With DFT (LDA), we obtain for Li incorporated on the Ga sublattice in Y$_{2}$GaSnGe [#11] (on 1 of 6 sublattice sites) (remark: doubtful: it includes the strain energy of another functional's geometry) a substitution energy of 0.8 eV. With DFT-PBEsol, we obtain for La substituting for Ta in Ta2GaC MAX phase [P63/mmc] (1 in 16) a substitution energy of 2.5 eV. Calculations on Bi substituting for Ge (site 2 of 3) in Ge3Sb2SeTe5 [P1] (1 in 9) with DFT-r2SCAN (remark: doubtful: it includes the strain energy of another functional's geometry) yield a substitution energy of -0.1 eV. Calculations on Zr incorporated on the Sc sublattice in ScRhAu$_{2}$ [#123] (on 1 of 8 sublattice sites) with DFT-HSE06 yield a substitution energy of 0.8 eV.